[PBEsol on rescaled r2SCAN geometries (VASP)] SiC [P6_3mc], gallium occupying the silicon site at a fault with the (4,1) stacking sequence on the (0001) plane, 4H structure, stacking in Zhdanov notation toward the Si-polar face, net charge -1, ΔE = E(site) − E(bulk h site on the polar fault's lower-energy side) (remark: not checked against measurements; uncertain by about 0.005 eV from the potential step across the fault): segregation energy in a cubic-stacked layer 0.3 Å from the fault centre towards the cation face = 0.021 eV, site energy at 2.2 Å from the fault center toward the anion face (cubic stacking) = 0.087 eV, site energy ΔE in a hexagonal (h) stacking environment, 2.8 Å from the centre of the planar defect towards the cation-terminated face = -0.060 eV